Simulation summary

compound, symmetry, system, functional, calculated E_gap [eV]
tetragonal Zr6WPt, I4/mmm, on the lattice of Nb6WPt, HSE06, 0.00
orthorhombic MoPd, Pmma, -, OFR2, 0.00